First-principles data

Compound; Space group; System; Functional; Remark; Result
beta-silicon nitride; -; germanium at the silicon position neighboring boron at the silicon position (GeSi–BSi), charge 0, spin 1/2, about Cs symmetry, nucleus: N with 1 B at 1.58 Å and 2 Si at 1.73 Å, 2.59 Å from the atom with the most spin, mean of 2 alike; HSE; -; "smallest-magnitude principal value of the ¹⁴N hyperfine tensor 1.50 MHz; ¹⁴N HFC principal value A_ii (second largest in magnitude) 1.55 MHz; largest-magnitude principal value of the ¹⁴N hyperfine tensor 6.65 MHz; core spin-polarisation contribution to the ¹⁴N Fermi contact term -1.49 MHz"
a-GaZnO (Ga:Zn = 2:1); -; "Ga atom (with a share of the trapped electrons; neighbours O at 1.89, 1.91 and 1.92 Å; nearest metal Ga at 2.55 Å; 1.58 Å from the defect) at an O vacancy holding one H (charge -1; as H on metal; the missing O was bonded to 3 Ga; nearest metals Ga at 1.6 Å, Ga at 1.7 Å, Ga at 2.2 Å, Zn at 3.3 Å and Ga at 3.5 Å)"; HSE06 ΔSCF on r²SCAN geometries; "not checked against measurements; a learned potential made the glass; metals trap two of the electrons; without the cell's charged background, about 0.2 eV higher per unit of positive charge"; Ga 2p binding energy relative to the average for gallium in the defect-free film -0.47 eV
alpha-arsenic triselenide; -; iridium at the arsenic position (IrAs), Wyckoff site 4e with 3 Se neighbors at an average distance of 2.43 Å, under the growth conditions most favorable to the defect, Δμ_Ir = -1.54 eV and Δμ_As = -0.34 eV relative to the elemental phases; r²SCAN+rVV10 with HSE06 band edges; "a lower state may be missing; not checked against measurements"; "energy of formation for net charge +2 with the electron chemical potential at the VBM 2.24 eV; energy of formation for net charge 0 with the electron chemical potential at the VBM 2.50 eV; energy of formation for net charge -1 with the electron chemical potential at the VBM 3.95 eV; energy of formation for net charge -2 with the electron chemical potential at the VBM 5.22 eV; energy of formation for net charge -3 with the electron chemical potential at the VBM 6.94 eV; ΔH_f (E_F = E_VBM + E_g/2) 2.50 eV"
wurtzite aluminum nitride; -; titanium at the aluminum position neighboring calcium at the aluminum position (TiAl–CaAl), charge +1, spin 1/2, about C1 symmetry, nucleus: Ca with 5 N at 2.16 to 2.84 Å, part of the defect, 2.21 Å from the atom with the most spin; HSE; the isotropic part lacks core polarization; "Ca-43 hyperfine principal value with the smallest modulus -8.97 MHz; Ca-43 hyperfine principal value with the intermediate modulus -9.13 MHz; ⁴³Ca principal hyperfine constant A_3 (largest in magnitude) -34.7 MHz"
MnP-type NiSi (101) twin boundary with Co in place of Si; -; number of solute atoms per unit GB area = 0.99 nm⁻²; LDA + Landauer transport; "the same calculation in r2SCAN missed its lab check on pure metals' clean boundaries; a lower structure may exist; what a magnetic solute adds depends strongly on the functional; may not be converged"; "increase in resistance-area product over the clean boundary 0.68 fΩ m²; RA 2.26 fΩ m²; mean reflection coefficient for electrons 58.9 %; G/A (Landauer) 0.2609 ×10¹⁵ S/m²"
the reaction Sc(MeCp)3* → Sc(MeCp)2* + (MeCp)* on Al/Sc-terminated Al3Sc(111) precovered with 3.4 C2H5 per nm²; -; 2.03 nm² cell; r²SCAN+rVV10//rev-vdW-DF2; "the same calculation in rev-vdW-DF2 missed its lab check on clean surfaces' barriers; the surface itself rearranges; the layer rearranges into a higher form than its reference, and a lower one may exist; the barrier may be too high, as the path starts above the reactants' lowest state; only an estimate, as no saddle converged"; transition-state energy relative to the adsorbed reactant 1.33 eV
bare Mo(110); -; Cl atom (bonded to Si) of intact adsorbed SiH3Cl, coverage 0.89 per nm²; PBEsol ΔSCF on r²SCAN+rVV10 geometries; "not checked against measurements; at best metastable, as a reacted form is lower"; Cl 2p3/2 binding energy shift relative to Cl bonded to Si in gas-phase SiH3Cl (work function of the adsorbate-free surface added) -2.22 eV
interstitial H in amorphous Ga2O3; -; 180-atom sample no. 5; HSE06 + transition-state theory with r²SCAN prefactors; "a learned potential made the glass; the activation energy is too high, to judge by measurements"; "log10 of the effective defect diffusivity in cm²/s at 100 °C, Fermi level at the conduction band minimum, including trapping at charge -1 -23.8; log10 of the effective defect diffusivity in cm²/s at 200 °C, Fermi level at the conduction band minimum, including trapping at charge -1 -18.9; log10 of the effective defect diffusivity in cm²/s at 300 °C, Fermi level at the conduction band minimum, including trapping at charge -1 -15.7; log10 of the effective defect diffusivity in cm²/s at 400 °C, Fermi level at the conduction band minimum, including trapping at charge -1 -13.5"
the reaction Ru(CH3)Cp(CO)2* → Ru(cyclo[CCHCHCHCH])(CH3)(CO)2* + H* on Ru(0001) precovered with 10.1 H per nm²; -; 1.59 nm² cell; r²SCAN+rVV10//rev-vdW-DF2; "the same calculation in rev-vdW-DF2 missed its lab check on clean surfaces' barriers; the search may have missed a lower arrangement of the layer"; "transition-state energy relative to the adsorbed reactant 0.44 eV; E_TS relative to the gas-phase reactant -2.53 eV; difference in gas-referenced transition-state energy between the covered and clean surfaces (covered − clean) 0.62 eV"
the reaction SiIN(C(CH3)(NCH3))(CH3)* → Me-amd* + SiI* on Sc/Si-terminated ScSi(010) (axes c < a < b); -; Me-amd: N,N'-dimethylacetamidinate; rev-vdW-DF2; not checked against measurements; reaction energy for separately adsorbed reactants and products -1.34 eV
amorphous In-Ga oxide (In:Ga = 1:1); -; O atom (bonded to 1 In and 2 Ga at 1.81 to 2.14 Å), defect-free, quenched sample 6; LAK on r²SCAN geometries; "such values missed their lab check; a learned potential made the glass; the sign means little, as η is near 1"; C_Q (e²qQ/h) of ¹⁷O -4.23 MHz
unmodified copper (110); -; ordered monolayer of the thiol C8H18S (R-SH → RS* + ½ H2, R = octyl), molecules packed at 4.46 per nm², 2 to a cell; rev-vdW-DF2; "this kind of calculation missed its lab check; without the metal adatoms that real thiolates bind; such changes were mostly too negative; a thicker slab binds a little more weakly"; coating-induced work function change -0.65 eV
reaction IrCp(CO)2* → Ir(CO)2* + (Cp)* on Ir(111) precovered with 5.0 O per nm²; -; A = 1.61 nm²; optB88-vdW//rev-vdW-DF2; "the same calculation in rev-vdW-DF2 missed its lab check on clean surfaces' barriers; DFT didn't follow the whole path"; "E_TS relative to the gas-phase reactant -2.31 eV; difference in gas-referenced transition-state energy between the covered and clean surfaces (covered − clean) 0.71 eV"
shorted capacitor of polar (Pca21) Hf0.5Zr0.5O2 (001) on Ti-ended TiN(111) and under Ta(110); -; 8 cation planes thick, ordered alloy, rock-salt TiN and bcc Ta strained to fit the film, abrupt single-domain model, polarization counted from cubic fluorite, polarized away from the top interface, at the interface that the polarization points away from; r²SCAN+rVV10; "not checked against measurements; the film became distorted at an interface"; "interface distance d from the film's terminal cations to the electrode's first atomic layer 2.84 Å; out-of-plane buckling of the electrode's atomic layer adjacent to the film 0.23 Å; electrode Bader charge (half nearest the interface) 4.69 e/nm²; mean O Bader charge (outermost O sites of the film) -1.36 e; maximum height of the film's O atoms above its outermost cation plane 1.60 Å"
reaction Ta(N(CH3)2)5(g) + SiH2Cl2(g) → Ta(N(CH3)2)4(SiHCl2)(g) + HN(CH3)2(g); -; -; PW6B95-D3(BJ)//ωB97X-D3(BJ); not checked against measurements; Δ_rH(298 K) 35.6 kJ mol⁻¹
dissociation of adsorbed CH3Cl into adsorbed CH3 and Cl on Mo/Si-terminated tetragonal MoSi2(110); -; -; r²SCAN+rVV10//rev-vdW-DF2; the same calculation in rev-vdW-DF2 missed its lab check; "transition-state energy relative to the adsorbed reactant 0.68 eV; E_TS relative to the gas-phase reactant -0.10 eV"
an α-In2Se3-type monolayer of GaInTe3 (Te-Ga-Te-In-Te from the bottom); -; relaxed from a polar start, fourfold metal below and sixfold above; GGA-PBEsol; not checked against measurements; "cell parameter a 4.208 Å; height difference h between the uppermost and lowermost atomic planes 7.05 Å; Δz of the middle anion above the metals' average 0.374 Å; OOP 2D polarization (positive when pointing up) -7.96 pC/m; change in electrostatic potential from the vacuum below to the vacuum above -0.899 V"
near-interface boron interstitial in SiO2/Si(001) model 2; -; 0.6 Å into the Si from interface 1, bonded to 2 O + 1 Si at charge +1, bonded to 2 O + 1 Si at charge -1; HSE; one site in one model; "total spin magnetic moment (q = -1) 0.00 Bohr magnetons; minimum bond length at the B atom (B–O bond), charge state -1 1.338 Å; IAO charge on the boron atom (q = -1) 0.38 e"
α-cristobalite SiO2(101) surface with 4.9 single silanol groups/nm²; -; "reaction O-AlMe2* + H2O2 → O-AlMe(OOH)* + CH4 (co-reactant's ligand exchange; following O-H* + AlMe3 → O-AlMe2* + CH4; the grafted Al is bonded to one O and one OH of the surface), simulation cell of area 1.63 nm²"; r²SCAN+rVV10; -; TS imaginary frequency (lower bound) 1161 1/cm
gaseous WCp(CO)2; -; name: dicarbonyl(cyclopentadienyl)tungsten; binary-encounter-Bethe (BEB) theory on G0W0 levels//ωB97X-D3(BJ); "not checked against measurements; a ground state's spin is unsure"; "⟨σ_ion v⟩ for Maxwellian electrons at kT_e = 2 eV 1.5e-15 m³/s; ⟨σ_ion v⟩ for Maxwellian electrons at kT_e = 3 eV 8.3e-15 m³/s; ⟨σ_ion v⟩ for Maxwellian electrons at kT_e = 5 eV 4.1e-14 m³/s; ⟨σ_ion v⟩ for Maxwellian electrons at kT_e = 10 eV 1.8e-13 m³/s"
α-niobium dioxide; I41/a; carbon at the oxygen position (CO), occupying 16f with 3 Nb neighbours averaging 2.04 Å, pure elements as chemical-potential references; rev-vdW-DF2 with HSE06 band edges; "a lower state may be missing; not checked against measurements"; "ΔH_f (E_F = E_VBM + E_g/2) 5.65 eV; q minimizing the formation energy E_f(q) at E_F = E_g/2 above the VBM 0.00 e"
unmodified niobium (110); -; ordered monolayer of the thiol C18H38S (R-SH → RS* + ½ H2, R = octadecyl), molecules packed at 3.72 per nm², 2 to a cell; optB88-vdW on rev-vdW-DF2 geometries; not checked against measurements; reaction energy per molecule relative to the uncoated surface and gas-phase molecules (negative = favorable) -4.69 eV
Al2O3/cation-terminated In0.5Ga0.5As(001); -; "O atom (bonded to 1 Ga at 1.83 Å, 1 Al at 1.86 Å and 1 In at 2.24 Å; 1.8 Å from the defect's centre; 0.4 Å into the amorphous Al2O3 from the interface) at a Ga dangling bond (backed by two As and one O) (charge +1; 0.8 Å into the In0.5Ga0.5As from the interface) in a stack"; PBEsol ΔSCF on HSE06 geometries; "atoms' shifts narrowly missed their lab check; one small model of the interface; the alloy is an ordered stand-in"; "O 1s core-electron binding energy shift (ΔCEBE), zeroed at the interior average of the amorphous Al2O3 film without the defect -0.26 eV; initial-state term of the O 1s XPS chemical shift, measured from the mean peak position within the amorphous Al2O3 layer of the model without the defect 1.29 eV; core-hole relaxation contribution to the O 1s chemical shift vs. the defect-free a-Al2O3 interior average -1.55 eV"
gaseous SbEt; -; name: ethylantimony; binary-encounter-Bethe (BEB) theory on Hartree-Fock orbitals with an ωB97M-V threshold; this method missed its lab check; total electron-impact ionization cross section at the peak 10.9 Å²